Relaxed structures from a DFT study of the ligand transfer F* + AlH(CH3)2 → H* + AlF(CH3)2, which hands H to a top Si atom (originally bonded to 3 O and 1 F) on α-cristobalite SiO2(101) with 4.9 F per nm²

They can include metastable forms and reference structures, such as a clean host or a free molecule. Learned potentials proposed many of the starting structures, and made any amorphous part.

A slab (AlC2F8H15O56Si32), relaxed in r2SCAN+rVV10 with the first 40 atoms held:
114
Lattice="12.8567 0 0 -2.0524 12.6918 0 0 0 25" pbc="T T F"
H 7.08 2.814 6
H 3.353 5.987 6
H -0.375 9.16 6
H 8.755 12.333 6
H 1.73 0.184 6.474
H 10.859 3.357 6.474
H 7.132 6.53 6.474
H 3.405 9.703 6.474
O 5.86 1.102 7.332
O 2.133 4.275 7.332
O 11.262 7.448 7.332
O 7.535 10.621 7.332
Si 6.589 2.542 7.355
Si 2.862 5.715 7.355
Si -0.866 8.888 7.355
Si 8.264 12.061 7.355
Si 2.254 0.295 7.843
O 9.267 0.518 7.774
Si 11.383 3.467 7.843
O 5.539 3.691 7.774
Si 7.656 6.64 7.843
O 1.812 6.864 7.774
Si 3.929 9.813 7.843
O 10.941 10.037 7.774
O 0 2.816 7.898
O 9.129 5.989 7.898
O 5.402 9.162 7.898
O 1.675 12.335 7.898
Si 5.232 0.017 8.345
O 2.383 1.84 8.29
Si 1.505 3.19 8.345
O 11.512 5.013 8.29
Si 10.634 6.363 8.345
O 7.785 8.186 8.29
Si 6.907 9.536 8.345
O 4.058 11.358 8.29
O 7.806 2.577 8.414
O 4.078 5.75 8.414
O 0.351 8.923 8.414
O 9.481 12.096 8.414
Si 9.104 1.719 8.846
Si 5.376 4.891 8.844
Si 1.647 8.065 8.843
Si 10.779 11.237 8.847
O 10.407 2.674 8.865
O 6.679 5.849 8.866
O 2.955 9.016 8.866
O -0.774 12.192 8.865
O 5.26 0.649 9.833
O 1.537 3.82 9.832
O 10.67 6.995 9.832
O 6.941 10.16 9.835
O 8.907 1.123 10.331
O 5.175 4.296 10.329
O 1.427 7.476 10.327
O 10.583 10.641 10.333
Si 4.719 0.351 11.325
O 0.272 2.09 11.319
Si 1.007 3.53 11.328
O 9.412 5.261 11.316
Si 10.138 6.704 11.327
O 5.696 8.426 11.338
Si 6.412 9.878 11.331
O 1.951 11.594 11.303
Si 9.53 1.263 11.818
O 3.654 1.478 11.764
O 7.288 3.781 11.845
Si 5.804 4.409 11.814
O -0.045 4.675 11.756
O 3.542 6.968 11.802
Si 2.06 7.613 11.807
O 9.082 7.848 11.753
Si -1.65 10.783 11.82
O 5.35 11.012 11.753
O 11.003 0.607 11.869
O -0.178 10.127 11.873
O 9.675 2.812 12.25
O 2.218 9.158 12.248
O -1.512 12.334 12.245
Si 12.508 0.979 12.305
Si 8.787 4.151 12.299
O 5.932 5.966 12.251
Si 5.038 7.29 12.258
Si 1.329 10.497 12.304
O 5.945 0.392 12.374
O 2.236 3.573 12.369
O 11.359 6.747 12.379
O 7.633 9.925 12.381
O 8.553 0.476 12.827
Si 3.519 2.707 12.811
O 4.861 3.589 12.815
Si -0.202 5.89 12.807
O 1.103 6.828 12.828
Si 8.929 9.064 12.804
O 10.236 9.997 12.835
Si 5.191 12.235 12.799
F 12.528 1.548 13.77
F 8.792 4.725 13.762
F 5.046 7.89 13.753
F 1.361 11.079 13.762
F -0.421 5.322 14.249
F 8.7 8.491 14.243
F 4.982 11.657 14.24
F 3.294 2.144 14.253
H 3.691 5.702 14.456
H 2.126 8.376 15.197
Al 4.195 6.854 15.459
H 6.613 6.059 15.769
C 2.907 8.236 15.949
H 3.386 9.207 16.109
C 5.868 6.543 16.408
H 6.314 7.466 16.788
H 2.393 7.986 16.883
H 5.726 5.884 17.27

A slab (AlC2F8H15O56Si32), relaxed in r2SCAN+rVV10 with the first 40 atoms held:
114
Lattice="12.8567 0 0 -2.0524 12.6918 0 0 0 25" pbc="T T F"
H 7.08 2.814 6
H 3.353 5.987 6
H -0.375 9.16 6
H 8.755 12.333 6
H 1.73 0.184 6.474
H 10.859 3.357 6.474
H 7.132 6.53 6.474
H 3.405 9.703 6.474
O 5.86 1.102 7.332
O 2.133 4.275 7.332
O 11.262 7.448 7.332
O 7.535 10.621 7.332
Si 6.589 2.542 7.355
Si 2.862 5.715 7.355
Si -0.866 8.888 7.355
Si 8.264 12.061 7.355
Si 2.254 0.295 7.843
O 9.267 0.518 7.774
Si 11.383 3.467 7.843
O 5.539 3.691 7.774
Si 7.656 6.64 7.843
O 1.812 6.864 7.774
Si 3.929 9.813 7.843
O 10.941 10.037 7.774
O 0 2.816 7.898
O 9.129 5.989 7.898
O 5.402 9.162 7.898
O 1.675 12.335 7.898
Si 5.232 0.017 8.345
O 2.383 1.84 8.29
Si 1.505 3.19 8.345
O 11.512 5.013 8.29
Si 10.634 6.363 8.345
O 7.785 8.186 8.29
Si 6.907 9.536 8.345
O 4.058 11.358 8.29
O 7.806 2.577 8.414
O 4.078 5.75 8.414
O 0.351 8.923 8.414
O 9.481 12.096 8.414
Si 9.103 1.718 8.845
Si 5.376 4.891 8.849
Si 1.651 8.067 8.839
Si 10.779 11.238 8.845
O 10.407 2.674 8.865
O 6.68 5.846 8.864
O 2.954 9.021 8.865
O -0.775 12.193 8.865
O 5.261 0.65 9.832
O 1.53 3.823 9.83
O 10.673 6.976 9.845
O 6.932 10.155 9.837
O 8.898 1.12 10.328
O 5.174 4.301 10.335
O 1.452 7.474 10.322
O 10.577 10.642 10.33
Si 4.701 0.378 11.321
O 0.206 2.099 11.28
Si 0.971 3.521 11.311
O 9.321 5.273 11.288
Si 10.083 6.695 11.32
O 5.635 8.449 11.336
Si 6.378 9.883 11.328
O 1.899 11.638 11.305
O 3.661 1.534 11.737
O -0.069 4.688 11.733
O 9.063 7.871 11.729
O 5.338 11.046 11.733
Si 9.5 1.274 11.821
Si 5.764 4.446 11.836
Si 2.061 7.646 11.809
Si -1.672 10.795 11.822
O 10.968 0.607 11.898
O 7.232 3.777 11.916
O 3.517 6.965 11.897
O -0.201 10.136 11.893
O 9.648 2.831 12.227
O 2.212 9.197 12.224
O -1.534 12.35 12.237
Si 12.478 0.991 12.295
Si 8.744 4.158 12.301
O 5.917 6 12.251
Si 5.024 7.334 12.329
Si 1.307 10.523 12.304
O 5.912 0.401 12.385
O 2.164 3.541 12.382
O 11.271 6.685 12.424
O 7.597 9.926 12.385
O 8.514 0.509 12.835
Si 3.481 2.727 12.817
O 4.776 3.677 12.841
Si -0.222 5.913 12.757
O 1.027 6.906 12.796
Si 8.9 9.075 12.795
O 10.204 10.015 12.831
Si 5.166 12.249 12.798
F 12.531 1.586 13.749
F 8.821 4.741 13.76
F 5.057 7.905 13.791
F 1.348 11.089 13.768
F 3.279 2.111 14.241
F -0.319 5.325 14.242
F 8.695 8.48 14.229
F 4.962 11.657 14.233
H 2.485 5.109 14.697
H 1.136 7.861 15.628
Al 1.308 5.29 15.775
H 0.653 2.821 16.038
C 0.968 7.108 16.405
C 0.669 3.696 16.695
H -0.053 7.237 16.777
H -0.336 3.82 17.109
H 1.635 7.37 17.233
H 1.325 3.441 17.534

A slab (F7H9O56Si32), relaxed in r2SCAN+rVV10 with the first 40 atoms held:
104
Lattice="12.8567 0 0 -2.0524 12.6918 0 0 0 25" pbc="T T F"
H 7.08 2.814 6
H 3.353 5.987 6
H -0.375 9.16 6
H 8.755 12.333 6
H 1.73 0.184 6.474
H 10.859 3.357 6.474
H 7.132 6.53 6.474
H 3.405 9.703 6.474
O 5.86 1.102 7.332
O 2.133 4.275 7.332
O 11.262 7.448 7.332
O 7.535 10.621 7.332
Si 6.589 2.542 7.355
Si 2.862 5.715 7.355
Si -0.866 8.888 7.355
Si 8.264 12.061 7.355
Si 2.254 0.295 7.843
O 9.267 0.518 7.774
Si 11.383 3.467 7.843
O 5.539 3.691 7.774
Si 7.656 6.64 7.843
O 1.812 6.864 7.774
Si 3.929 9.813 7.843
O 10.941 10.037 7.774
O 0 2.816 7.898
O 9.129 5.989 7.898
O 5.402 9.162 7.898
O 1.675 12.335 7.898
Si 5.232 0.017 8.345
O 2.383 1.84 8.29
Si 1.505 3.19 8.345
O 11.512 5.013 8.29
Si 10.634 6.363 8.345
O 7.785 8.186 8.29
Si 6.907 9.536 8.345
O 4.058 11.358 8.29
O 7.806 2.577 8.414
O 4.078 5.75 8.414
O 0.351 8.923 8.414
O 9.481 12.096 8.414
Si 9.104 1.719 8.844
Si 5.376 4.891 8.846
Si 1.649 8.064 8.845
Si 10.779 11.238 8.844
O 10.407 2.674 8.866
O 6.68 5.846 8.864
O 2.953 9.019 8.865
O -0.774 12.192 8.866
O 5.263 0.648 9.833
O 1.541 3.82 9.833
O 10.662 6.988 9.836
O 6.938 10.164 9.834
O 8.902 1.122 10.329
O 5.176 4.296 10.33
O 1.443 7.474 10.331
O 10.575 10.645 10.33
Si 4.705 0.364 11.32
O 0.233 2.098 11.289
Si 0.986 3.531 11.32
O 9.364 5.276 11.321
Si 10.112 6.709 11.326
O 5.657 8.44 11.317
Si 6.389 9.881 11.324
O 1.927 11.61 11.299
O 3.656 1.506 11.748
O -0.066 4.685 11.731
O 9.071 7.868 11.742
O 5.338 11.031 11.739
Si 9.51 1.273 11.819
Si 5.776 4.437 11.825
Si 2.058 7.616 11.82
Si -1.668 10.795 11.819
O 10.98 0.612 11.891
O 7.25 3.781 11.892
O 3.531 6.963 11.877
O -0.197 10.137 11.883
O 9.654 2.825 12.237
O 5.923 5.991 12.247
O -1.525 12.349 12.239
Si 12.491 0.992 12.293
Si 8.757 4.158 12.309
Si 5.038 7.329 12.306
O 2.197 9.167 12.252
Si 1.313 10.508 12.298
O 5.92 0.395 12.385
O 2.185 3.553 12.394
O 11.329 6.743 12.384
O 7.604 9.926 12.384
O 8.527 0.495 12.829
Si 3.49 2.7 12.845
O 4.793 3.661 12.832
Si -0.223 5.89 12.792
O 1.08 6.831 12.829
Si 8.908 9.077 12.799
O 10.21 10.02 12.834
Si 5.174 12.242 12.795
F 12.542 1.573 13.754
F 8.798 4.724 13.775
F 5.065 7.902 13.77
F 1.346 11.095 13.758
H 3.309 2.168 14.194
F -0.427 5.305 14.231
F 8.699 8.497 14.238
F 4.969 11.662 14.236
